Simulation summary

At the mBJ level, AgHg$_2$BS$_4$ [I$\bar{4}$, #82] shows a conduction-band effective mass of 0.21 m_e.